Computed values

Within HSE06, an Y atom occupying a Zr lattice site in monoclinic ZrO2 (charge 0, spin 1/2, about C1 symmetry, nucleus: O with 2 Zr at 2.17 to 2.19 Å and 1 Y at 2.37 Å, with the most spin) (remark: a lower, rearranged state exists) is found to have a l = 1 component of the spin population in the atom's PAW sphere of 0.654 electrons. Within HSE06, C on O's site next to C on O's site in HfO2 [Pca21] (charge +1, spin 1/2, on the O site with 4 Hf at a mean 2.18 Å and the O site with 4 Hf at a mean 2.18 Å, about C1 symmetry, nucleus: O with 4 Hf at 2.11 to 2.33 Å, 3.48 Å from the atom with the most spin) (remark: the electron may be partly the host's own) is found to have a l = 1 component of the spin population in the atom's PAW sphere of 0.016 electrons.